orthorhombic TaWMo₂Si₈ (Cmm2), at a pressure of 1.5 GPa by DFT-PBEsol → longest Si bond length in the first coordination shell 2.646 Å, change in cell volume -0.689 %
calcio-olivine (Ca₂SiO₄), +2.4% equibiaxial strain in (010) by DFT-PBEsol → longest Si bond length in the first coordination shell 1.672 Å, out-of-plane strain ε_⊥ for the (010) orientation -1.968 %
orthorhombic ordered Sn₀.₄Ge₀.₃Si₀.₃ (Imm2) by DFT-PBE → longest Si bond length in the first coordination shell 2.625 Å
Sn3Ge3Si2 (Pmm2) by DFT-PBEsol → longest Si bond length in the first coordination shell 2.593 Å
Ni2GeSi (Pmn21), +1.5% uniaxial strain along [100] by DFT-PBE → longest Si bond length in the first coordination shell 2.438 Å, average Poisson strain -0.585 %
PbSiGe6 (Amm2), +0.8% uniaxial strain along [010] by DFT-PBE → longest Si bond length in the first coordination shell 2.536 Å, average Poisson strain -0.184 %
orthorhombic Pb₃Si₅ (Pmm2), ε_[100] = +1%, uniaxial by DFT-r2SCAN → longest Si bond length in the first coordination shell 2.666 Å, average Poisson strain -0.268 %
Si2N2O (Cmc21), -1% biaxial strain in the (010) plane by DFT-PBEsol → longest Si bond length in the first coordination shell 1.730 Å, out-of-plane strain ε_⊥ for the (010) orientation 0.440 %